First-principles data

Task: estimate the r2SCAN+rVV10 result for tetragonal Cs2AmCl4 in I4/mmm, #139.
Answer: Cl 3p orbital occupancy per atom 5.5 and occupied Cl 3p band center relative to the valence band maximum -5.29 eV

Task: estimate the r2SCAN+rVV10 result for orthorhombic C2H7N7 in Pnma, #62.
Answer: C 2p orbital occupancy per atom 2.6, occupied C 2p band center relative to the valence band maximum -4.36 eV, H 1s orbital occupancy per atom 0.6, occupied H 1s band center relative to the valence band maximum -5.59 eV, N 2p orbital occupancy per atom 3.5 and occupied N 2p band center relative to the valence band maximum -3.89 eV

Task: estimate the r2SCAN result for AuHfN in Pmmn.
Answer: Au 5d orbital occupancy per atom 9.6, band center ε_5d − E_F of occupied Au states -5.25 eV, Hf 5d orbital occupancy per atom 2.2, band center ε_5d − E_F of occupied Hf states -4.92 eV, N 2p orbital occupancy per atom 4.1 and band center ε_2p − E_F of occupied N states -4.57 eV

Task: estimate the r2SCAN result for monoclinic YPu5P6 in C2/m, #12.
Answer: Y 4d orbital occupancy per atom 1.8, Pu 6d orbital occupancy per atom 2.4, Pu 5f orbital occupancy per atom 5.2, band center ε_5f − E_F of occupied Pu states -1.21 eV, P 3p orbital occupancy per atom 3.6 and band center ε_3p − E_F of occupied P states -2.41 eV

Task: estimate the r2SCAN+rVV10 result for orthorhombic K2MgS2 in Ibam, #72.
Answer: K 3p orbital occupancy per atom 6.0, occupied K 3p band center relative to the valence band maximum -13.03 eV, S 3p orbital occupancy per atom 5.4 and occupied S 3p band center relative to the valence band maximum -1.04 eV

Q: What does r2SCAN give for monoclinic Pt8CuGa2 in C2/m, #12?
A: The Ga 4p orbital occupancy per atom is 2.2 and the band center ε_4p − E_F of occupied Ga states is -5.01 eV.

Task: estimate the r2SCAN+rVV10 result for orthorhombic TlBa3I2 in Immm, #71.
Answer: I 5p orbital occupancy per atom 5.7 and band center ε_5p − E_F of occupied I states -5.04 eV

Task: estimate the r2SCAN+U+rVV10 result for triclinic Tl2CuI2F2 in P-1, #2.
Answer: I 5p orbital occupancy per atom 5.3, occupied I 5p band center relative to the valence band maximum -1.55 eV, F 2p orbital occupancy per atom 5.6 and occupied F 2p band center relative to the valence band maximum -4.27 eV

Task: estimate the r2SCAN result for InSi23 in Pm-3n.
Answer: In 5s orbital occupancy per atom 1.6, band center ε_5s − E_F of occupied In states -4.09 eV, In 5p orbital occupancy per atom 1.2, band center ε_5p − E_F of occupied In states -6.18 eV, Si 3p orbital occupancy per atom 2.8 and band center ε_3p − E_F of occupied Si states -4.12 eV

Task: estimate the r2SCAN result for orthorhombic Ce2Ir3Ge5 in Ibam, #72.
Answer: Ce 5d orbital occupancy per atom 2.3, band center ε_5d − E_F of occupied Ce states -2.95 eV, Ce 4f orbital occupancy per atom 1.1, band center ε_4f − E_F of occupied Ce states -0.42 eV, Ir 5d orbital occupancy per atom 8.0 and band center ε_5d − E_F of occupied Ir states -3.20 eV

Q: What does r2SCAN+U give for orthorhombic PbMn3(PO4)3 in Imma, #74?
A: The Pb 6s orbital occupancy per atom is 2.0, the occupied Pb 6s band center relative to the valence band maximum is -6.22 eV, the Pb 6p orbital occupancy per atom is 0.8, the occupied Pb 6p band center relative to the valence band maximum is -4.44 eV, the Mn 3d orbital occupancy per atom is 5.1 and the occupied Mn 3d band center relative to the valence band maximum is -2.83 eV.

Task: estimate the r2SCAN result for orthorhombic Sc2NiP in Amm2, #38.
Answer: Sc 3d orbital occupancy per atom 1.9, band center ε_3d − E_F of occupied Sc states -2.32 eV, Ni 3d orbital occupancy per atom 8.9, band center ε_3d − E_F of occupied Ni states -2.24 eV, P 3p orbital occupancy per atom 4.1 and band center ε_3p − E_F of occupied P states -4.12 eV

Q: What does r2SCAN give for CsK2In3F12 in R-3m?
A: The In 5p orbital occupancy per atom is 0.5, the occupied In 5p band center relative to the valence band maximum is -2.48 eV, the F 2p orbital occupancy per atom is 5.7 and the occupied F 2p band center relative to the valence band maximum is -1.20 eV.

Q: What does r2SCAN give for orthorhombic RbY(SeO3)2 in Pnma, #62?
A: The O 2p orbital occupancy per atom is 4.9 and the occupied O 2p band center relative to the valence band maximum is -2.42 eV.

Task: estimate the r2SCAN+rVV10 result for LiReO2F4 in P-421m.
Answer: Re 5d orbital occupancy per atom 3.7, occupied Re 5d band center relative to the valence band maximum -4.45 eV, O 2p orbital occupancy per atom 4.4, occupied O 2p band center relative to the valence band maximum -1.78 eV, F 2p orbital occupancy per atom 5.6 and occupied F 2p band center relative to the valence band maximum -2.50 eV

Task: estimate the r2SCAN+rVV10 result for C28H22Cd3O20P4 in P-1.
Answer: Cd 4d orbital occupancy per atom 9.9, occupied Cd 4d band center relative to the valence band maximum -6.32 eV, H 1s orbital occupancy per atom 0.6, occupied H 1s band center relative to the valence band maximum -5.49 eV, C 2p orbital occupancy per atom 2.8 and occupied C 2p band center relative to the valence band maximum -4.09 eV

Task: estimate the r2SCAN result for rhombohedral Ba2CaSbO6 in R-3, #148.
Answer: O 2p orbital occupancy per atom 5.2 and band center ε_2p − E_F of occupied O states -1.57 eV

Q: What does r2SCAN+rVV10 give for monoclinic C6H16Br4Cu2N2 in P21/c, #14?
A: The N 2p orbital occupancy per atom is 2.9, the occupied N 2p band center relative to the valence band maximum is -9.04 eV, the H 1s orbital occupancy per atom is 0.6, the occupied H 1s band center relative to the valence band maximum is -6.77 eV, the Cu 3d orbital occupancy per atom is 9.9 and the occupied Cu 3d band center relative to the valence band maximum is -0.83 eV.

Q: What does r2SCAN+U give for tetragonal Cs3NiF7 in P4/mbm, #127?
A: The Cs 5p orbital occupancy per atom is 6.0, the occupied Cs 5p band center relative to the valence band maximum is -5.49 eV, the Ni 3d orbital occupancy per atom is 7.7, the occupied Ni 3d band center relative to the valence band maximum is -4.88 eV, the F 2p orbital occupancy per atom is 5.6 and the occupied F 2p band center relative to the valence band maximum is -2.72 eV.

Q: What does r2SCAN give for tetragonal La2TiPt4Si3 in P-4m2, #115?
A: The Pt 5d orbital occupancy per atom is 8.9, the band center ε_5d − E_F of occupied Pt states is -4.20 eV, the Si 3p orbital occupancy per atom is 2.9 and the band center ε_3p − E_F of occupied Si states is -3.84 eV.

Task: estimate the r2SCAN result for tetragonal V3Mn2Al in P4mm, #99.
Answer: V 3d orbital occupancy per atom 4.0, band center ε_3d − E_F of occupied V states -1.59 eV, Mn 3d orbital occupancy per atom 5.8, band center ε_3d − E_F of occupied Mn states -2.36 eV, Al 3p orbital occupancy per atom 2.6 and band center ε_3p − E_F of occupied Al states -3.29 eV

Q: What does r2SCAN give for orthorhombic CeRu2CP in Cmcm, #63?
A: The Ce 5d orbital occupancy per atom is 2.3, the Ce 4f orbital occupancy per atom is 1.1, the band center ε_4f − E_F of occupied Ce states is -0.70 eV, the Ru 4d orbital occupancy per atom is 7.2, the band center ε_4d − E_F of occupied Ru states is -3.24 eV and the C 2p orbital occupancy per atom is 2.9.

Task: estimate the r2SCAN result for tetragonal CaCu9Cd2 in P4/mbm, #127.
Answer: Cu 3d orbital occupancy per atom 9.8, band center ε_3d − E_F of occupied Cu states -3.05 eV, Cd 4d orbital occupancy per atom 10 and band center ε_4d − E_F of occupied Cd states -9.28 eV

Task: estimate the r2SCAN result for monoclinic CaIrZnAl in C2/m, #12.
Answer: Ir 5d orbital occupancy per atom 8.6, band center ε_5d − E_F of occupied Ir states -2.64 eV, Zn 3d orbital occupancy per atom 10, band center ε_3d − E_F of occupied Zn states -7.29 eV, Al 3p orbital occupancy per atom 2.4 and band center ε_3p − E_F of occupied Al states -3.19 eV